{"formula": "BaLaCuTe3", "sg": "Pnma", "xc": "r²SCAN+rVV10", "D_calc [g/cm^3]": 5.98, "decomposition energy (negative if stable) [meV per atom]": -3, "cohesive energy [eV/atom]": 4.52}
{"formula": "trigonal Nd₂O₂Se", "sg": "P3̄m1", "xc": "HSE06", "aa component of the lattice thermal conductivity tensor at 300 K (phonon Boltzmann equation, DFT-HSE06) [W/(m·K)]": 14.01, "HSE06-BTE κl ∥ b at 300 K [W/(m·K)]": 14.01, "HSE06 lattice thermal conductivity κ_lat in the c direction at 300 K from the phonon Boltzmann equation [W/(m·K)]": 9.29, "phonon mean-free-path at a normalised accumulated thermal conductivity of 0.5 at 300 K (Peierls–Boltzmann equation, HSE06) [nm]": 44.4, "average isotopically pure lattice thermal conductivity at 300 K (BTE, HSE06) [W/(m·K)]": 13.22, "four-phonon contribution to the total scattering rate of heat-carrying phonons at 300 K (HSE06) [%]": 5}
{"formula": "tetragonal PdS", "observed": "band gap = 1.6 eV", "xc": "HSE06", "calculated bandgap [eV]": 0.85}
{"formula": "cubic SrCaTiNbO₆", "sg": "F4̄3m", "xc": "r2SCAN", "root mean square Fermi velocity [10⁵ m/s]": 5.38, "ħω_p,a [eV]": 3.62, "ωp,b [eV]": 3.62, "plasma energy along the c direction [eV]": 3.62}
{"formula": "chalcopyrite CuAlTe₂", "case": "temperature: 300, mass of: Cu, mass: 6.9", "xc": "Boltzmann equation in r²SCAN, with Cu's mass set to 6.9", "share of κ_lat due to interband phonon tunnelling at 300 K (r2SCAN, Boltzmann equation, mass substitution on one element) [%]": 0.58, "4-phonon to total scattering rate ratio τ_4ph⁻¹/τ_tot⁻¹ for heat-carrying modes with one element's mass rescaled (phonon BTE, r2SCAN, 300 K) [%]": 17.7, "mean free path above which phonons carry half of the heat at 300 K (Boltzmann transport equation, r²SCAN, altered mass for one element) [nm]": 333.7, "lattice thermal conductivity along the a axis at 300 K from the Boltzmann transport equation in r2SCAN with the atomic mass of one element changed [W/(m·K)]": 28.69, "b-direction κph at 300 K from the Peierls–Boltzmann equation at the r²SCAN level, with one element assigned a different atomic mass [W/(m·K)]": 28.69, "c-axis lattice thermal conductivity at 300 K from the Boltzmann transport equation in r2SCAN with the atomic mass of one element altered [W/(m·K)]": 28.34}
{"formula": "Hf3SiO8", "sg": "I-42m", "xc": "r2SCAN", "calculated smallest direct band-gap energy Eg,dir [eV]": 5.33}
{"formula": "triclinic ordered Hf₀.₈₇₅Ti₀.₁₂₅O₂", "sg": "P1̄", "xc": "r2SCAN", "D_calc [g/cm^3]": 9.49, "decomposition energy (negative if stable) [meV per atom]": 16, "cohesive energy [eV/atom]": 7.67}
{"formula": "tetragonal ordered Mg₀.₅Zn₀.₅Te", "sg": "P4̄m2", "xc": "r2SCAN", "rigidity modulus [GPa]": 18, "Young's modulus E [GPa]": 47}
{"formula": "monoclinic Hg₃HfS₂Cl₆", "sg": "P2₁/c", "xc": "r²SCAN+rVV10", "net magnetization [μB per atom]": 0.00}
{"formula": "monoclinic Nb₄Ru (5 1 0) surface", "sg": "C2/m", "xc": "r2SCAN", "γ_surf [J m⁻²]": 2.46}
{"formula": "In4AsTe3", "sg": "I4/mmm", "xc": "r²SCAN+rVV10", "compression modulus [GPa]": 55}
{"formula": "orthorhombic CaAuSn", "sg": "Imm2", "xc": "r2SCAN", "E_f [eV/atom]": -0.80}
{"formula": "monoclinic Sc₃ZrN₃", "sg": "C2/m", "xc": "r2SCAN", "D_calc [g/cm^3]": 4.73, "decomposition energy (negative if stable) [meV per atom]": 52, "cohesive energy [eV/atom]": 6.42, "DOS at the Fermi level [per eV per atom]": 0.42}
{"formula": "Mg6SiO8", "sg": "Fm-3m", "xc": "PBEsol", "V/N [Å3/atom]": 9.6}
{"formula": "tetragonal Mg₂HgZnS₄", "sg": "I4̄2m", "xc": "HSE06", "remark": "with a line 97% as strong at 258 cm⁻¹", "frequency ω of the mode with the highest IR intensity at the HSE06 level [cm⁻¹]": 345}
{"formula": "tetragonal ordered Mg₀.₂₅Hg₀.₇₅S", "sg": "I4̄2m", "case": "temperature: 900, bands: hse06, carriers: holes, doping: 19", "xc": "perturbation theory (r²SCAN)", "high-frequency dielectric constant ε∞ used in the AMSET calculation": 7.1}
{"formula": "orthorhombic Sc₃CuSi₂ (1 0 2) surface", "sg": "Pnma", "xc": "r²SCAN+rVV10", "γ_surf [J m⁻²]": 1.71}
{"formula": "orthorhombic Zr₄GaC₂", "sg": "Cmcm", "xc": "r²SCAN, at 300 K with vibrations", "V(300 K) from r2SCAN with phonon contributions [Å3/atom]": 16.62}
{"formula": "rhombohedral Sb", "observed": "Sb (amorphous, IV, explosive): formation enthalpy = 2.54 kcal/mol (298 K, relative to crystalline Sb III)", "xc": "r²SCAN+rVV10", "E_f [eV/atom]": 0.00}
{"formula": "orthorhombic Ca₃AlAs₃", "sg": "Pnma", "xc": "r2SCAN", "V/N [Å3/atom]": 24.5}
{"formula": "In2(CN2)3", "sg": "R-3c", "xc": "MPB, on r²SCAN with the gap of HSE06", "short-wavelength limit of anomalous group-velocity dispersion in a waveguide [nm]": 716}
{"formula": "B3 CaS", "xc": "a fit to the RPA's screening (on r²SCAN's bands)", "range-separation parameter [Å⁻¹]": 1.17}
{"formula": "Cu2SiSe3", "sg": "Cc", "case": "bands: hse06, direction: fastest, kelvin: 300, field: 20, length: 50, height: 0.75", "xc": "ensemble Monte Carlo (on r²SCAN's valleys corrected by HSE06, with an input set by hand)", "remark": "with an input chosen by hand, with imaginary phonons left out", "mean electron velocity over the first 50 nm of travel (E = 20 kV/cm) [10⁷ cm/s]": 1.65, "MC-simulated electron mobility μn along the applied field [cm² V⁻¹ s⁻¹]": 2700}
{"formula": "orthorhombic MgBe₂Te₃", "sg": "Cmc2₁", "xc": "r²SCAN+rVV10", "pressure dependence of the mean index of refraction d⟨n⟩/dP [10⁻³ per GPa]": 6.25, "maximum stress-optic coefficient [per TPa]": 13.5, "highest AO figure of merit for longitudinal acoustic waves [10⁻¹⁵ s³/kg]": 3.17, "max. Brillouin FOM (n⁷p²/ρv) [10⁻⁹ m² s/kg]": 173.5}